{"compound": "Ba2TaPbO6", "space_group": "P4/mmm", "method": "MACE-MPA-0 (machine-learned potential)", "enthalpy of formation [eV atom⁻¹]": -2.53}
{"compound": "Y2ScInN4", "space_group": "Fmmm", "method": "PET-OMat-S (machine-learned potential)", "enthalpy of formation [eV atom⁻¹]": -1.28}
{"compound": "Mg3Sc4Al", "space_group": "P4/mmm", "method": "SevenNet-0 (machine-learned potential)", "enthalpy of formation [eV atom⁻¹]": -0.16}
{"compound": "V4CrRu", "space_group": "P4/mmm", "method": "MS0", "remark": "doubtful: it includes the strain energy of another functional's geometry", "enthalpy of formation [eV atom⁻¹]": -0.24}
{"compound": "Zr4HfC4", "space_group": "No. 87", "method": "HSE06", "remark": "doubtful: it includes the strain energy of another functional's geometry", "enthalpy of formation [eV atom⁻¹]": -0.96}
{"compound": "Co2In3MnS8", "space_group": "No. 166", "method": "SevenNet-l3i5 (machine-learned potential)", "enthalpy of formation [eV atom⁻¹]": -0.40}
{"compound": "Ba2AgCu4Sb3", "space_group": "No. 115", "method": "r2SCAN", "enthalpy of formation [eV atom⁻¹]": -0.49}
{"compound": "Zr2GeC MAX phase", "method": "PBEsol", "enthalpy of formation [eV atom⁻¹]": -0.91}
{"compound": "Ta5Ti3", "space_group": "No. 229", "method": "PET-OMat-S (machine-learned potential)", "enthalpy of formation [eV atom⁻¹]": 0.09}
{"compound": "Hg2SiGe2", "space_group": "No. 8", "method": "PBEsol", "enthalpy of formation [eV atom⁻¹]": 0.22}
{"compound": "NiGe4", "space_group": "No. 152", "method": "HSE06", "enthalpy of formation [eV atom⁻¹]": 0.06}
{"compound": "BaSrLi2S2F2", "space_group": "No. 99", "method": "r2SCAN", "enthalpy of formation [eV atom⁻¹]": -2.79}